1. Hf5N4 (hafnium nitride) (No. 166): r2SCAN meta-GGA interband ε2 (3 eV) 5.4, interband ε2 (5 eV) 3.8
2. MgPd2ZnGa intermetallic (No. 11): r2SCAN meta-GGA mean Bader basin volume (Mg) 5.4 Å³, mean Bader basin volume (Pd) 20.1 Å³, mean Bader basin volume (Zn) 14.3 Å³, mean Bader basin volume (Ga) 15.0 Å³
3. LaAu2Sn intermetallic (No. 225): r2SCAN meta-GGA mean Bader charge (La) 1.63 e, mean Bader charge (Au) -0.91 e, mean Bader charge (Sn) 0.18 e
4. Y3Ru intermetallic (No. 63): r2SCAN meta-GGA electrons per atom (filled shells, Y 4d) 2.0, band centre from the Fermi level (filled shells, Y 4d) -1.60 eV, electrons per atom (filled shells, Ru 4d) 7.6, band centre from the Fermi level (filled shells, Ru 4d) -2.06 eV
5. Ca2LaAgSe4 (calcium lanthanum silver selenide) (No. 10): r2SCAN+SOC valence spin splitting 0.00 meV, valence spin splitting coefficient α 0.00 eV Å, conduction spin splitting 0.00 meV, conduction spin splitting coefficient α 0.00 eV Å
6. Ba3ThTe7 (barium thorium telluride) (No. 44): r2SCAN+rVV10 band centre from the valence band top (filled shells, Te 5s) -10.18 eV, electrons per atom (filled shells, Te 5p) 4.7, band centre from the valence band top (filled shells, Te 5p) -1.78 eV
7. Pt9ZnAl2 intermetallic (No. 123): r2SCAN meta-GGA plasma frequency 5.27 eV, rms Fermi velocity 4.62 ×10⁵ m/s, resistivity times mean free path 9.01 ×10⁻¹⁶ Ω m², lowest plasma frequency 5.01 eV, highest plasma frequency 5.40 eV, resistivity times mean free path along best axis 8.60 ×10⁻¹⁶ Ω m²
8. Ca2Cu3GaAl4 intermetallic (No. 115): r2SCAN meta-GGA unscreened plasma energy of free electrons 5.75 eV, least unscreened plasma energy over polarisations 4.75 eV, lowest plasmon 13.25 eV, plasmonic quality −ε1/ε2 at 633 nm 0.52, sunlight absorbed by an opaque piece 32 %, daylight through a 10 nm film 30 %
9. ScZr3Zn8 intermetallic (No. 160): r2SCAN meta-GGA bulk modulus 107 GPa
10. MnRh4 intermetallic (No. 87): r2SCAN meta-GGA net moment 0.00 μB per atom
11. Sr3Tc2O7 (strontium technetium oxide) (No. 139): r2SCAN meta-GGA distance to the next valence band of its spin 0.00 eV
12. Cu2SnSe2S (No. 36): r2SCAN meta-GGA band centre from the Fermi level (filled shells, Se 4p) -3.78 eV, electrons per atom (filled shells, S 3p) 4.7, band centre from the Fermi level (filled shells, S 3p) -4.89 eV
13. Sr3Au4In4 (Immm): r2SCAN meta-GGA width of hyperbolic range 0.00 eV, mean interband ε2 from 800 to 2500 nm 39
14. LiUCl5 (lithium uranium chloride) (No. 15): r2SCAN+U mean Bader charge (Li) 0.91 e, mean Bader charge (U) 2.46 e, mean Bader charge (Cl) -0.67 e
15. Y6C2O3N (No. 12): r2SCAN meta-GGA calculated band gap 0.00 eV
16. Cs4LiMn3Br12 (cesium lithium manganese bromide) (No. 229): HSE06 hybrid DFT calculated band gap 0.00 eV
17. Th4PSe2S (No. 10): r2SCAN+rVV10 energy of formation -1.86 eV per atom
18. Mg2Pd3Cu intermetallic (No. 123): r2SCAN meta-GGA resistivity times mean free path along worst axis 21.2 ×10⁻¹⁶ Ω m²
19. Ag2MnTi2S6 (P-31m): r2SCAN meta-GGA elastic constant (C11) 114 GPa, elastic constant (C12) 47.8 GPa, elastic constant (C13) 35.4 GPa, elastic constant (C33) 93.0 GPa, elastic constant (C44) 7.0 GPa, elastic constant (C15) -1.0 GPa
20. Zr2ZnN (zirconium zinc nitride) (No. 63): r2SCAN meta-GGA states at the Fermi level 0.48 per eV per atom
21. Fe2Ni5Ga intermetallic (No. 69): r2SCAN meta-GGA nearest neighbours (Fe–Ni) 2.47 Å, nearest neighbours (Ni–Ga) 2.50 Å, nearest neighbours (Ni–Ni) 2.50 Å
22. Ca2AgF6 (calcium silver fluoride) (No. 2): r2SCAN meta-GGA mean spins with what they induce (Ag) 1 μB
23. BaRuAuP (barium ruthenium gold phosphide) (No. 129): HSE06 hybrid DFT calculated band gap 0.00 eV
24. TiCrCo (Amm2): r2SCAN meta-GGA volume 12.9 Å³ per atom
25. BaPdPt2Ga4 intermetallic (No. 166): r2SCAN meta-GGA energy of formation -0.70 eV per atom
26. K3P6N11 (No. 213): r2SCAN meta-GGA bulk over shear modulus 1.12, longitudinal sound speed 7.20 km/s, transverse sound speed 4.59 km/s, mean sound speed 5.05 km/s, Debye temperature 622 K, minimum lattice thermal conductivity 1.6 W/(m K)
27. Tl2TeOF4 (No. 63): r2SCAN+rVV10 field gradient Vzz (Te) -77.5 ×10²¹ V/m², field gradient's asymmetry (Te) 0.00, field gradient Vzz (O) 13.3 ×10²¹ V/m², field gradient's asymmetry (O) 0.01, quadrupole coupling size (O) 8.25 MHz, highest NQR line (O) 2.48 MHz
28. C10H12I8N2Te (No. 15): r2SCAN+SOC r2SCAN gap with the coupling 1.05 eV
29. Li4Fe3Nb2V3O16 (P1): r2SCAN+U calculated least direct gap 0.92 eV
30. Cs3RbV2Br9 (cesium rubidium vanadium bromide) (No. 12): r2SCAN+U+rVV10 quadrupole coupling size (V) 4.46 MHz, highest NQR line (V) 0.953 MHz
31. W3RuIr2 (P4/mmm): r2SCAN meta-GGA mean Bader basin volume (W) 13.5 Å³, mean Bader basin volume (Ru) 15.2 Å³, mean Bader basin volume (Ir) 16.8 Å³
32. BaZnBi3 intermetallic (No. 31): r2SCAN+rVV10 permittivity at 633 nm (ε1) -2.8, permittivity at 633 nm (ε2) 17